First-principles data

V_O with added H near the a-HfO<sub>2</sub>/a-Al<sub>2</sub>O<sub>3</sub> interface, d<sub>int</sub> = 1.9 Å (in a-HfO<sub>2</sub>, from interface #1)
functional: HSE06 hybrid DFT
remark: one site in one model; the defect moves or rebonds away from this site; a lower structure may be missing; the passivant doesn't stay bonded at the defect; a nearby site is lower; a lower state of another sort isn't counted; includes a wider rearrangement of the stack; not checked against measurements
binding energy (positive if bound) relative to interstitial H 5.8 Å into the amorphous HfO2 (Fermi level at the VBM of amorphous HfO2): -1.79 eV
binding energy (positive if bound) relative to interstitial H 5.8 Å into the amorphous HfO2 (Fermi level at mid-gap of amorphous HfO2): -1.79 eV